DFT results

formula  space group  theory  mean distance from the Pb site to its 10 nearest neighbours [Å]
Cd2PbK2Te4  #12  HSE06  3.506